PBEsol predicts that Th4C3 (Pm-3m) has a net magnetic moment μ of 0.00 μB/atom. HSE06 predicts that GeSi₈C₉ (No. 119) has a net magnetic moment μ of 0.00 μB/atom. r2SCAN predicts that Er₄Co₃B₁₆ (No. 25) (remark: 4f moments left out) has a net magnetic moment μ of 0.00 μB/atom. r2SCAN gives La₄In₃ (No. 148) a net magnetic moment μ of 0.00 μB/atom. HSE06 predicts that Ga2GeSe (R3m) has a net magnetic moment μ of 0.00 μB/atom. r2SCAN predicts that Ca₃Mg₆Sn₂Si₃ (No. 176) has a net magnetic moment μ of 0.00 μB/atom. rev-vdW-DF2 gives Nb₂MoB₂C₂ (No. 166) a net magnetic moment μ of 0.00 μB/atom. r2SCAN predicts that Mn2Ge (P4/nmm) has a net magnetic moment μ of 0.00 μB/atom. r2SCANh predicts that Ta₂V₄O₉ (No. 165) has a net magnetic moment μ of 0.00 μB/atom. PBEsol predicts that palladium triphosphide (No. 204) has a net magnetic moment μ of 0.00 μB/atom. r2SCAN predicts that Ta₁₀Co₁₀AlGe₉ (No. 81) has a net magnetic moment μ of 0.00 μB/atom. PBEsol gives Cs2Te3 (Cmc21) a net magnetic moment μ of 0.00 μB/atom. r2SCAN gives K2SnH6 (Fm-3m) a net magnetic moment μ of 0.00 μB/atom. PBEsol gives Pd₅Au₂O₈ (No. 92) a net magnetic moment μ of 0.00 μB/atom. HSE06 predicts that Pt2TeSe (P42212) has a net magnetic moment μ of 0.00 μB/atom. r2SCAN predicts that Hg₂Ga₃ (No. 220) has a net magnetic moment μ of 0.00 μB/atom.